DFT results

Calculations on O₁₂Ta₂Y₅ in C2/m, No. 12 with r2SCAN yield an elongation of the equilibrium shape of 1.32, a flatness of the equilibrium shape of 1.081, a share of the equilibrium shape on its main form of face of 42 %, a mean surface energy of the equilibrium shape of 1.16 J/m², a formation energy of a 5 nm particle of -3.502 eV per atom and a sphericity of the equilibrium shape of 0.91.
Calculations on Nb5Se2 in I4/mmm with rev-vdW-DF2 yield an elongation of the equilibrium shape of 1, a flatness of the equilibrium shape of 5.87, a share of the equilibrium shape on its main form of face of 75 %, a mean surface energy of the equilibrium shape of 0.59 J/m², a formation energy of a 5 nm particle of -0.303 eV per atom and a sphericity of the equilibrium shape of 0.58.
With r2SCAN, we obtain for Ag₂Ti in P4/nmm, No. 129 an elongation of the equilibrium shape of 1, a flatness of the equilibrium shape of 1.55, a share of the equilibrium shape on its main form of face of 32.5 %, a mean surface energy of the equilibrium shape of 1.27 J/m², a formation energy of a 5 nm particle of 0.153 eV per atom and a sphericity of the equilibrium shape of 0.92.
With r2SCAN, we obtain for O₃Sr₂Y in Immm, No. 71 (remark: with most of the surface rearranged) an elongation of the equilibrium shape of 1.02, a flatness of the equilibrium shape of 1.06, a share of the equilibrium shape on its main form of face of 30 %, a mean surface energy of the equilibrium shape of 0.437 J/m², a formation energy of a 5 nm particle of -2.907 eV per atom and a sphericity of the equilibrium shape of 0.95.
With r2SCAN, we obtain for NpO₄Ta in C2/c, No. 15 an elongation of the equilibrium shape of 1.17, a flatness of the equilibrium shape of 1.265, a share of the equilibrium shape on its main form of face of 24 %, a mean surface energy of the equilibrium shape of 1.00 J/m², a formation energy of a 5 nm particle of -3.255 eV per atom and a sphericity of the equilibrium shape of 0.92.
With r2SCAN+rVV10, we obtain for CdLi₂Se₄Sn in I-42m, No. 121 (remark: with most of the surface rearranged) an elongation of the equilibrium shape of 1, a flatness of the equilibrium shape of 1.202, a share of the equilibrium shape on its main form of face of 30 %, a mean surface energy of the equilibrium shape of 0.59 J/m², a formation energy of a 5 nm particle of -0.792 eV per atom and a sphericity of the equilibrium shape of 0.95.
Calculations on Cu₃LiNi₂ in R-3m, No. 166 with r2SCAN yield an elongation of the equilibrium shape of 1, a flatness of the equilibrium shape of 1.14, a share of the equilibrium shape on its main form of face of 27 %, a mean surface energy of the equilibrium shape of 1.596 J/m², a formation energy of a 5 nm particle of 0.155 eV per atom and a sphericity of the equilibrium shape of 0.94.
With r2SCAN+rVV10, we obtain for 1T-Te₂Zr an elongation of the equilibrium shape of 1, a flatness of the equilibrium shape of 3.22, a share of the equilibrium shape on its main form of face of 54 %, a mean surface energy of the equilibrium shape of 0.36 J/m², a formation energy of a 5 nm particle of -0.947 eV per atom and a sphericity of the equilibrium shape of 0.75.
With r2SCAN+rVV10, we obtain for FeB-type GeZr an elongation of the equilibrium shape of 1.12, a flatness of the equilibrium shape of 1.01, a share of the equilibrium shape on its main form of face of 41 %, a mean surface energy of the equilibrium shape of 1.62 J/m², a formation energy of a 5 nm particle of -0.657 eV per atom and a sphericity of the equilibrium shape of 0.91.
With r2SCAN+rVV10, we obtain for Sc4As3S in Cmmm an elongation of the equilibrium shape of 1.05, a flatness of the equilibrium shape of 1, a mean surface energy of the equilibrium shape of 0.869 J/m², a formation energy of a 5 nm particle of -1.615 eV per atom and a sphericity of the equilibrium shape of 0.81.
With r2SCAN+rVV10, we obtain for AlIn₃Sr₃ in C2/m, No. 12 an elongation of the equilibrium shape of 1.04, a flatness of the equilibrium shape of 1.27, a share of the equilibrium shape on its main form of face of 29 %, a mean surface energy of the equilibrium shape of 0.716 J/m², a formation energy of a 5 nm particle of -0.316 eV per atom and a sphericity of the equilibrium shape of 0.92.
With r2SCAN+rVV10, we obtain for Ce₄GaOs in C2/c, No. 15 an elongation of the equilibrium shape of 1.05, a flatness of the equilibrium shape of 1.144, a share of the equilibrium shape on its main form of face of 18 %, a mean surface energy of the equilibrium shape of 1.18 J/m², a formation energy of a 5 nm particle of -0.057 eV per atom and a sphericity of the equilibrium shape of 0.96.